Al$_{3}$Ni$_{2}$Co(10-10) [P-3m1, trigonal], 17.5 Å film by rev-vdW-DF2 -> average DOS within approximately ±0.2 eV of the Fermi level 0.637 states/eV per atom
Al$_{2}$Cu$_{2}$Pt(001) [C2/m, monoclinic], 4.5 Å film by GGA-PBEsol (remark: doubtful) -> average DOS within approximately ±0.2 eV of the Fermi level 0.492 states/eV per atom
CuSr$_{2}$O$_{4}$ [I4/mmm, tetragonal] by GGA-PBEsol -> average DOS within approximately ±0.2 eV of the Fermi level 0.603 states/eV per atom
CaF2-type Al$_{2}$Pt(111), 10.2 Å film by revPBE (remark: doubtful) -> average DOS within approximately ±0.2 eV of the Fermi level 0.406 states/eV per atom
Ta$_{3}$Ge$_{5}$Si(001) [C2, monoclinic], 13.5 Å film by r²SCAN -> average DOS within approximately ±0.2 eV of the Fermi level 0.496 states/eV per atom
RhCo [P-6m2], (11-20) surface, 3.9 Å film by GGA-PBE -> average DOS within approximately ±0.2 eV of the Fermi level 1.368 states/eV per atom, degree of spin polarisation around E$_{F}$ -13.91 %, largest single-site spin moment (m$_{max}$) 2.067 Bohr magnetons
AlB2-type CrB$_{2}$(11-20), 4.4 Å film by GGA-PBEsol -> average DOS within approximately ±0.2 eV of the Fermi level 0.530 states/eV per atom, degree of spin polarisation around E$_{F}$ 21.42 %, largest single-site spin moment (m$_{max}$) 0.410 Bohr magnetons
Co$_{3}$Se$_{4}$ [C2/m, monoclinic] by GGA-PBEsol -> average DOS within approximately ±0.2 eV of the Fermi level 0.794 states/eV per atom, degree of spin polarisation around E$_{F}$ -10.47 %, largest single-site spin moment (m$_{max}$) 0.186 Bohr magnetons
Ni$_{2}$Pd$_{4}$Si$_{3}$(010) [Amm2, orthorhombic], 5.3 Å film by r²SCAN -> average DOS within approximately ±0.2 eV of the Fermi level 0.296 states/eV per atom
NbWS4 [Cm], sheet, 1 layer by DFT-LDA -> average DOS within approximately ±0.2 eV of the Fermi level 0.495 states/eV per atom
AgSr$_{2}$O$_{4}$(001) [I4/mmm, tetragonal], 6.2 Å film by DFT-LDA (remark: doubtful) -> average DOS within approximately ±0.2 eV of the Fermi level 0.198 states/eV per atom
NbTa$_{2}$CN$_{2}$(010) [Amm2, orthorhombic], 4.6 Å film by r²SCAN -> average DOS within approximately ±0.2 eV of the Fermi level 0.909 states/eV per atom